DFT results

Crystal  Space group  Method  Result
orthorhombic lithium sodium tetraborate  Fdd2, no. 43  r2SCAN  bulk elastic modulus 67 GPa
monoclinic Hf3TaGaSi(11-1)  C2, no. 5  r2SCAN  surface energy σ 2.3 J/m2
Rb3Ba7Ni5Ir5O30  R3m  r2SCAN  highest magnetic moment on any atom 1.76 μB; magnetisation μ_0M 0.00 T; ferromagnetic stabilization energy relative to the lowest competing magnetic order -30 meV per magnetic atom
Mg2MnAl2V3O2(PO4)4(OH)F  P1  r2SCAN+U  volume 12 Å3/atom